DFT results

formula & symmetry & case & method & remark & core-level Ba 3d binding-energy shift (relative to Ba on Hf's site at charge -2) [eV] & initial-state part of the Ba 3d shift (relative to Ba on Hf's site at charge -2) [eV] & final-state (screening) part of the Ba 3d shift (relative to Ba on Hf's site at charge -2) [eV] \\
\hline
monoclinic HfO2 & P21/c & Ba on Hf's site next to Sr on Hf's site, charge -2, on the O site with 3 Hf at 2.04 to 2.14 Å, atom: Ba with 8 O at 2.35 to 3.29 Å, part of the defect & r2SCAN ΔSCF & such values missed their lab check, which had only other elements & 1.19 & 1.24 & -0.05 \\